Computed values

- O-site F in amorphous In-Ga mixed oxide ([In]:[Ga] = 1:1), O site originally coordinated by two Ga at 1.84 and 1.84 Å and one In at 2.18 Å: HSE06 (remark: a learned potential made the glass; not checked against measurements; one site in one model) (+1/−1) thermodynamic transition level below the conduction band edge -0.65 eV
- oxygen interstitial defect in a-In-Ga-O, In/Ga = 1/2, at a site where it rests at charge 0 as a peroxide ion, with O bonded to Ga at 1.95 Å, In at 2.31 Å, In at 2.54 Å, and O bonded to In at 2.19 Å, In at 2.22 Å, In at 2.49 Å: r2SCAN (remark: a learned potential made the glass; not checked against measurements, and a related check on crystals missed; a single hole may be bound too weakly; one site in one model) (0/−1) thermodynamic transition level below the conduction band edge 1.56 eV, (−1/−2) thermodynamic transition level below the conduction band edge 0.92 eV, (0/−1) thermodynamic transition level above the valence band edge 0.27 eV, (−1/−2) thermodynamic transition level above the valence band edge 0.91 eV
- interstitial O2 molecule in a-GaZnO with Ga:Zn = 1:1, adjacent to a void, where the charge 0 state is a triplet O2 molecule with no metal bound to either O: HSE06 (remark: a learned potential made the glass; not checked against measurements, and a related check on crystals missed; one site in one model) (0/−2) thermodynamic transition level below the conduction band edge 0.77 eV, (0/−1) thermodynamic transition level below the conduction band edge 0.85 eV, (−1/−2) thermodynamic transition level below the conduction band edge 0.69 eV
- amorphous InGaZnO4 (quenching rate = 270 K/ps) with one O atom replaced by N, O site with Zn–O = 1.93 Å and In–O = 2.06, 2.13 Å before defect formation: HSE06 (remark: a learned potential made the glass; not checked against measurements, and a related check on crystals missed; a single hole may be bound too weakly; one site in one model) (0/−1) thermodynamic transition level below the conduction band edge -0.10 eV, (0/−1) thermodynamic transition level above the valence band edge 2.54 eV
- Ti adatom defect in free-standing monolayer h-BN: rev-vdW-DF2 (remark: the conduction band edge is a weakly bound state; such values missed their lab check) (+2/+1) thermodynamic transition level below the conduction band edge 6.00 eV, (+1/0) thermodynamic transition level below the conduction band edge 2.76 eV
- O-site F in amorphous In-Zn mixed oxide ([In]:[Zn] = 2:1), in place of an O atom that was bonded to two Zn (1.89, 1.98 Å) and two In (2.15, 2.18 Å): HSE06 (relaxed in HSE06) (remark: a learned potential made the glass; not checked against measurements; one site in one model) (+1/−1) thermodynamic transition level below the conduction band edge -1.11 eV
- oxygen vacancy in amorphous In–Ga–Zn–O (In:Ga:Zn = 1:3:2), 168-atom model no. 7: r2SCAN (remark: a learned potential made the glass; not checked against measurements; the RPA puts such levels lower in energy) +2/0 transition level depth below the conduction band edge, from the global-minimum site of each charge state 0.25 eV
- N occupying the oxygen site in amorphous 3:1:1 In-Ga-Zn oxide, O site originally coordinated by four In atoms at 2.12, 2.24, 2.34 and 2.37 Å: HSE06 (relaxed in HSE06) (remark: a learned potential made the glass; not checked against measurements, and a related check on crystals missed; one site in one model; includes a lasting rearrangement of the glass) (+1/0) thermodynamic transition level below the conduction band edge -0.03 eV, (+1/−1) thermodynamic transition level above the valence band edge 1.87 eV, (+1/0) thermodynamic transition level above the valence band edge 2.27 eV
- O-vacancy defect in amorphous In2O3, sample average: HISS (remark: a learned potential made the glass; not checked against measurements; some of its traps are shallow in r2SCAN, and may ionise in a larger cell) +2/0 transition level depth below the conduction band edge, from the global-minimum site of each charge state -0.37 eV
- H_i in a-In-Ga-Zn-O (In:Ga:Zn = 1:3:6), 154-atom model no. 4: r2SCAN (remark: a learned potential made the glass; not checked against measurements; the RPA puts such levels lower in energy) +1/-1 charge-state transition level measured downward from the CBM (each charge at its preferred site, non-hydride configurations excluded at -1) -0.41 eV
- interstitial O2 molecule in a-InGaO with In:Ga = 3:1, site bordering a void, molecular O2 with S = 1 for q = 0, O–In bond length 2.64 Å, other O without metal bonds: r2SCAN (remark: a learned potential made the glass; not checked against measurements, and a related check on crystals missed; one site in one model) (0/−2) thermodynamic transition level below the conduction band edge 0.22 eV, (0/−1) thermodynamic transition level below the conduction band edge 0.32 eV, (−1/−2) thermodynamic transition level below the conduction band edge 0.13 eV
- O-site F in amorphous In-Zn mixed oxide ([In]:[Zn] = 1:1), O site, pre-defect nearest-neighbor distances 1.93 Å (Zn), 1.95 Å (Zn), 2.05 Å (In), 2.18 Å (Zn): r2SCAN (remark: a learned potential made the glass; not checked against measurements; one site in one model; in a larger cell the conduction band may take its electrons; includes a lasting rearrangement of the glass) (+1/−1) thermodynamic transition level below the conduction band edge -2.52 eV
- O vacancy holding one H in amorphous Ga-Zn oxide (Ga:Zn = 1:5), averaged over 5 sites with Ga1Zn2 surroundings: HSE06 (remark: a learned potential made the glass; not checked against measurements; the RPA puts such levels lower in energy; some of its traps are shallow in r2SCAN, and may ionise in a larger cell) (+1/−1) thermodynamic transition level below the conduction band edge -0.64 eV, CTL (+1/-1) depth from the CBM, including any downhill hop at each charge -0.73 eV
- oxygen vacancy in amorphous In–Ga–Zn–O (In:Ga:Zn = 3:2:1), first shell of O site = 2 In + 1 Ga + 1 Zn, mean, n = 3 sites: HSE06 (remark: a learned potential made the glass; not checked against measurements; the RPA puts such levels lower in energy; some of its traps are shallow in r2SCAN, and may ionise in a larger cell) (+2/0) thermodynamic transition level below the conduction band edge -0.37 eV
- O_i in a-In-Ga-Zn-O (In:Ga:Zn = 1:2:1), at a site where it rests at charge 0 as a peroxide ion, with O bonded to In at 2.14 Å, In at 2.20 Å, and O bonded to Zn at 2.01 Å, Zn at 2.21 Å, In at 2.25 Å: HSE06 (relaxed in HSE06) (remark: a learned potential made the glass; not checked against measurements, and a related check on crystals missed; one site in one model) (0/−1) thermodynamic transition level below the conduction band edge 0.15 eV, (−1/−2) thermodynamic transition level below the conduction band edge 1.44 eV, (0/−2) thermodynamic transition level above the valence band edge 2.03 eV, (0/−1) thermodynamic transition level above the valence band edge 2.67 eV, (−1/−2) thermodynamic transition level above the valence band edge 1.38 eV
- F on O's site in amorphous In-Ga oxide (In:Ga = 1:5), at an O site originally bonded to Ga at 1.89 Å, Ga at 1.93 Å, Ga at 2.06 Å, Ga at 2.28 Å: HISS (remark: a learned potential made the glass; not checked against measurements; one site in one model; includes a lasting rearrangement of the glass) (+1/−1) thermodynamic transition level below the conduction band edge -0.66 eV
- self-trapped holes (a peroxide at charge +2) in amorphous Ga-Zn oxide (Ga:Zn = 1:2), on atoms within a few Å of an O site at the top of the valence band, originally bonded to Zn at 1.81 Å, Zn at 1.89 Å, Zn at 1.89 Å: DD-PBE0 (remark: a learned potential made the glass; not checked against measurements, and a related check on crystals missed; one site in one model) (+2/0) thermodynamic transition level below the conduction band edge 2.54 eV, (+2/0) thermodynamic transition level above the valence band edge 1.49 eV
- interstitial O2 molecule in a-InZnO with In:Zn = 1:3, site bordering a void, geometry at charge 0: spin-triplet O2, one O without metal bonds, the other with d(O–Zn) = 2.30 Å: HSE06 (relaxed in HSE06) (remark: a learned potential made the glass; not checked against measurements, and a related check on crystals missed; one site in one model) (0/−2) thermodynamic transition level below the conduction band edge 0.48 eV, (0/−1) thermodynamic transition level below the conduction band edge 0.60 eV, (−1/−2) thermodynamic transition level below the conduction band edge 0.37 eV
- O_i in a-In-Ga-Zn-O (In:Ga:Zn = 5:1:6), at a site where it rests at charge 0 as a peroxide ion, with O bonded to Zn at 1.97 Å, Zn at 1.99 Å, and O bonded to In at 2.15 Å, In at 2.24 Å: HSE06 (relaxed in HSE06) (remark: a learned potential made the glass; not checked against measurements, and a related check on crystals missed; the RPA puts such levels lower in energy; one site in one model) (0/−2) thermodynamic transition level below the conduction band edge 0.46 eV
- an O vacancy in amorphous Ga-Zn oxide (Ga:Zn = 5:1), 174-atom sample no. 6: HISS (remark: a learned potential made the glass; not checked against measurements) +2/0 transition level depth below the conduction band edge, from the global-minimum site of each charge state 0.79 eV